Calculated properties

1. trigonal Sc5B4N3 (space group P-3m1): r²SCAN magnetization M 0.00 μ_B/atom
2. monoclinic TiWO4 (space group P2_1/c): r2SCAN+rVV10 magnetization M 0.00 μ_B/atom